We ran r²SCAN+rVV10 on a (101)-oriented surface of Sr₈Bi₄OF₂ [I4/mmm, tetragonal] (outermost layer SrO, subsurface Sr, from the bulk band edges) and found that its electron affinity is 1.31 eV.
We ran r²SCAN with HSE06 band edges on O-site N in AgMnO₄ (silver permanganate) [P2₁/c, monoclinic] (4e (0.42, 0.62, 0.84), μi from equilibrium with the host's decomposition phases) (remark: further charges may be stable) and found that its formation energy with Fermi level in mid gap is 4.38 eV.
We ran r²SCAN with HSE06 band edges on K-site Ba in K₃VO₃S [P2₁/m, monoclinic] (Wyck. 2e, frac. coords [0.26, 0.25, 0.5]) (remark: further charges may be stable) and found that its emission width at 300 K (hole capture at charge 0) is 0.45 eV.
We ran r²SCAN with HSE06 band edges on Zn vacancy in Cu2ZnSnSe3S [P1] (in the growth that favours it most) and found that its formation energy with Fermi level in mid gap is 1.05 eV.
We ran r²SCAN+rVV10 with HSE06 band edges on F on Se's site in AgInSeS [Cc] (in the growth that favours it most) and found that its formation energy with Fermi level in mid gap is 1.09 eV.
When a random alloy of LaₓY₁₋ₓAgSb₂ (x = 0.75) [P4/nmm, tetragonal] is calculated with r²SCAN+rVV10, the energy of formation is -0.82 eV/atom.
When the Ho vacancy in Li₃HoSb₂ (lithium holmium antimonide) [P3̄m1, trigonal] (at the chemical potential limit most favorable to the defect) is calculated with r²SCAN with HSE06 band edges (remark: further charges may be stable), the formation energy with Fermi level in mid gap is 1.03 eV.
We ran HSE06 hybrid DFT on a (010)-oriented surface of TaMoO₄ (tantalum molybdenum oxide) [Cmmm, orthorhombic] (outermost layer O, subsurface TaMoO₂, from the bulk band edges) and found that its electron affinity is 3.97 eV.